Crystal	Space group	System	Method	Remark	Result	measured
HfPtSSe₃	No. 6	sheet, 1 layer thick	r2SCAN+rVV10	doubtful: it includes the strain energy of another functional's geometry	heat of formation -0.89 eV per atom	-
Si₆CGe₅	No. 156	vanadium atom occupying a Si lattice site (site 6 of 6), on 1 of 18 sublattice sites	r2SCAN	-	DOS within ~0.4 eV of EF 0.139 states/eV per atom; near-EF spin polarization 17.92 %; total spin magnetic moment of the cell 1.765 μ_B; largest local magnetic moment (spin contribution) 1.824 μ_B	-
ThSiO₄	No. 141	-	LDA	doubtful: it includes the strain energy of another functional's geometry	heat of formation -3.75 eV per atom	formation enthalpy = -3.6577 eV/atom (thorite, 298.15 K)
CuAu-ordered GaAlN₂	-	O atom occupying a N lattice site (ON), on 1 of 16 sublattice sites	PBE	-	substitutional energy -0.75 eV	-
4H-Ag	No. 194	(0001) surface plane, 11.7 Å thick film	EAM (force field)	-	γ_surf 0.86 J/m²	Ag (Fm-3m): mean surface energy = 1.14 J/m²
Ta6C5Si	C2/m	(100) surface, 14.6 Å film	PBE	-	DOS within ~0.2 eV of EF 0.409 states/eV per atom	-
α-cristobalite SiO2	P41212	(001) surface, 10.6 Å film	SevenNet-l3i5 (machine-learned potential)	-	γ_surf 1.90 J/m²	SiO2 (amorphous): mean surface energy = 0.26 J/m² (296 K, total surface energy (enthalpy), heat of solution)
beta-Si₃N₄	-	Sb atom occupying a Si lattice site (SbSi), on 1 of 12 sublattice sites	PBEsol	-	unit-cell edge length a 7.711 Å; cell parameter along the c axis 2.972 Å; mean dopant–neighbour distance over the 4 closest atoms 2.040 Å; relative change in volume per atom 4.166 %	-
Cr	-	(001) film, approximately 10 Å thick, with Fe on the outermost Cr sites	PBEsol	doubtful	work function 4.46 eV	-
MgCu₂O₃ (magnesium copper oxide)	No. 59	(1 0 0) surface plane, 6.1 Å thick film	PBE	-	work function 4.63 eV	-
NaLi3H4	Pm-3m	-	PBEsol	-	computed electronic band gap 3.25 eV	-
intermetallic LiAuSn₂	No. 164	-	LDA	-	heat of formation -0.34 eV per atom	-
LaSi₂NbO₈	No. 119	(1 0 0) surface plane, 6.9 Å thick film	HSE06@PBE	-	electron affinity 3.83 eV	-
Al₂TaNbO₈ (aluminum tantalum niobium oxide)	No. 8	-	SevenNet-l3i5 (machine-learned potential)	-	maximum phonon frequency at Γ (simulation cell) 936.8 1/cm	-
MoTaV₂O₈ (molybdenum tantalum vanadium oxide)	No. 8	-	r2SCAN	-	total magnetic moment per atom 0.42 μ_B/atom	-
TaSnS₄ (tantalum tin sulfide)	No. 164	neutral Sn vacancy (VSn), 24-atom simulation cell, with respect to the elemental phases	LDA	doubtful: it includes the strain energy of another functional's geometry	ΔEf 5.13 eV	-